Simulation summary

r²SCAN gives the (001) facet of Sr6Zn2N in P2_1/c, monoclinic (terminated by half a layer of Zn, with Sr beneath) an outer atoms move out from slab middle (Zn) of -0.88 Å.
r²SCAN+rVV10 predicts that the (001) facet of ZrSnS3 in Pnma, orthorhombic (S-terminated, with Sn beneath) has an outer atoms move out from slab middle (S) of 0.02 Å.
r²SCAN gives the (111) surface of La2CoGa6 in Fm-3m (ending in 3 Ga over La) an outer atoms move out from slab middle (Ga) of -0.13 Å.
r²SCAN gives the (01-12) surface of hexagonal elpasolite Cs2NaAlF6 in R-3m (ending in Cs over F) an outer atoms move out from slab middle (Cs) of -0.25 Å.
r²SCAN+U predicts that the (100) facet of K2Fe(SO4)F3 in Pbcn, orthorhombic (K-terminated, with F beneath) has an outer atoms move out from slab middle (K) of -0.33 Å.
r²SCAN predicts that the (010) facet of double perovskite La2ZnTiO6 (O-terminated, with O and La beneath) has an outer atoms move out from slab middle (O) of -0.27 Å.
r²SCAN gives the (102) facet of ZnBe3O4 in I-42m, tetragonal (O-terminated, with ZnBe3O2 beneath) an outer atoms move out from slab middle (O) of -0.06 Å.
r²SCAN predicts that the (110) surface of NiB in I41/amd (ending in NiB over NiB) has an outer atoms move out from slab middle (Ni) of -0.12 Å and an outer atoms move out from slab middle (B) of -0.06 Å.
r²SCAN predicts that the (311) surface of Nd2HgO4 in C2/m (ending in NdO over O) has an outer atoms move out from slab middle (Nd) of -0.26 Å.
r²SCAN+U gives the (001) surface of Ba2CrO4 in Pnma (ending in Ba over 2 O) an outer atoms move out from slab middle (Ba) of -0.17 Å.
r²SCAN predicts that the (001) facet of BaCoS2 in P-1, triclinic (BaCoS2-terminated, with BaCoS2, pattern: 2 of 2 that end so beneath) has an outer atoms move out from slab middle (Co) of -0.05 Å and an outer atoms move out from slab middle (Ba) of -0.18 Å.
r²SCAN gives the (001) surface of Sc8C2N3 in C2/m (ending in half a plane of N over 3 Sc) an outer atoms move out from slab middle (N) of -0.41 Å.
r²SCAN+rVV10 gives the (20-1) facet of InSb2S4Cl in C2/m, monoclinic (terminated by half a layer of S, with Sb2Cl beneath) an outer atoms move out from slab middle (S) of -0.07 Å.
r²SCAN+U predicts that the (110) facet of ZnVO3 in Cmcm, orthorhombic (Zn-terminated, with 3 O beneath) has an outer atoms move out from slab middle (Zn) of -0.64 Å.
r²SCAN+rVV10 predicts that the (110) facet of In2Se5 in I4/m, tetragonal (terminated by half a layer of Se, with Se and In2Se2 beneath) has an outer atoms move out from slab middle (Se) of -0.52 Å.
r²SCAN gives the (111) facet of Z phase (CrNbN) (NbN-terminated, with Cr beneath) an outer atoms move out from slab middle (Nb) of -0.08 Å and an outer atoms move out from slab middle (N) of 0.09 Å.